According to RPBE on rescaled r2SCAN geometries, interstitial O (O_i) diffusion in Ti2AlC [P63/mmc] (remark: not checked against measurements; reaching this path from the most stable site may cost more) has an energy barrier to diffusion parallel to the (001) plane uncorrected for zero-point vibrations of 1.22 eV and an activation energy for migration in the (001) plane including r2SCAN zero-point energy of 1.21 eV.